Calculated properties

FeTaCSe2 (P3m1) / r2SCAN+rVV10 / enthalpy of formation -0.4 eV per atom
NiAs-type magnesium monoxide / AM05 / theoretical band gap E$_{g}$ 2.8 eV [experimental value: MgO (magnesia, Fm-3m): band gap 7.8 eV]
rhombohedral AlSc$_{2}$Y$_{2}$N$_{5}$ (R3m, #160) / CAM-B3LYP+SOC / bulk modulus K 205 GPa
Cd2SeTe (P3m1) / GGA-PBEsol / theoretical band gap E$_{g}$ 0.2 eV
cubic ordered SrSe$_{0.25}$S$_{0.75}$ (Pm$\bar{3}$m, #221) / GLLB-SC / CBM effective mass 0.45 m_e
tetragonal ULi$_{3}$O$_{4}$ (I4/mmm, #139) / TASK / max. atomic spin moment m$_{s}$ 1.156 μ_B
hexagonal Al$_{2}$CuAgO$_{4}$ (P$\bar{6}$m2, #187) / LDA+U (remark: doubtful) / hole effective mass (harmonic mean over directions) 1.585 m_e
cubic LuNaCs$_{2}$I$_{6}$ (Fm$\bar{3}$m, #225) / GGA-PBEsol / enthalpy of formation -1.6 eV per atom